Computed values

HSE06 on r²SCAN geometries gives an O atom (neighbours Ga at 1.84 Å (which has 4 O), Zn at 2.01 Å (4 O), Zn at 2.08 Å (4 O), Zn at 2.10 Å (4 O); 2.9 Å from the defect) at interstitial H (charge -1; as H on metal; nearest metals Zn at 1.6 Å, In at 1.9 Å, Zn at 2.9 Å, In at 3.1 Å and Ga at 3.2 Å) in amorphous InGaZnO₄ generated with a cooling rate of 270 K/ps (remark: such values missed their lab check; a learned potential made the glass; usually not the lowest form at this charge; the sign means little, as η is near 1) an electric quadrupole coupling constant C_Q of the O-17 nucleus of 2.66 MHz and an EFG asymmetry parameter η of 0.93.
LAK on r²SCAN geometries predicts that an O atom (bonded to 2 Ga and 2 Zn; 3.78 Å from the defect) at interstitial H (charge -1; as a hydroxyl; nearest metals Ga at 2.6 Å, In at 2.7 Å, In at 2.8 Å, In at 2.9 Å and Zn at 2.9 Å) in a-InGaZnO (In:Ga:Zn = 1:4:1) (remark: such values missed their lab check; a learned potential made the glass; metals trap two of the electrons, and in HSE06 such forms are almost never as stable as charge +1; includes a lasting rearrangement of the glass) has an electric quadrupole coupling constant C_Q of the O-17 nucleus of -2.32 MHz.
r²SCAN predicts that an O atom (bonded to 2 In, 1 Ga and 1 Zn at 1.87 to 2.31 Å) in a-InGaZnO (In:Ga:Zn = 1:1:2) (defect-free, melt-quenched sample 6) (remark: such values missed their lab check; a learned potential made the glass) has an electric quadrupole coupling constant C_Q of the O-17 nucleus of 3.31 MHz and an EFG asymmetry parameter η of 0.30.
r²SCAN predicts that an O atom (bonded to 1 In and 3 Zn; 3.74 Å from the defect) at interstitial H (charge +1; as a hydroxyl; nearest metals Zn at 2.3 Å, In at 2.6 Å, In at 2.7 Å, In at 2.8 Å and In at 2.9 Å) in a-InGaZnO (In:Ga:Zn = 5:1:3) (remark: such values missed their lab check; a learned potential made the glass; the sign means little, as η is near 1) has an electric quadrupole coupling constant C_Q of the O-17 nucleus of -2.09 MHz and an EFG asymmetry parameter η of 0.97.